Formula	System	Functional	Remark	Lower limit of log10 of the uptake rate on Ru(0001) over that on SiOCH (150 °C)	Lower limit of log10 of the uptake rate on Ru(0001) over that on SiOCH (250 °C)	Lower limit of log10 of the uptake rate on Ru(0001) over that on SiOCH (350 °C)	Upper limit of log10 of the uptake rate on Ru(0001) over that on SiOCH (150 °C)	Upper limit of log10 of the uptake rate on Ru(0001) over that on SiOCH (250 °C)	Upper limit of log10 of the uptake rate on Ru(0001) over that on SiOCH (350 °C)
bare Ru(0001) vs. methylated amorphous SiO2 standing in for SiOCH, σ(Si-CH3) = 2.8 nm⁻², σ(OH) = 1.4 nm⁻²	initial uptake of tricarbonyl(1,3-cyclohexadiene)ruthenium after the inhibitor butanal (100 Pa; a full layer wherever it stays), precursor pressure at the surface 10 Pa	transition-state theory on r2SCAN+rVV10 (no better than guessing on published processes)	this method missed its lab check on sticking probabilities; first steps on ideal surfaces, not a film's selectivity; one patch of a glass that a learned potential made; the limits are for a further step that takes 1 s or no time; the slab may have a lower form; this approach missed its lab check on selectivity; uptake on Ru(0001) may be too high	0.7	0.3	0.1	1.8	2.4	1.6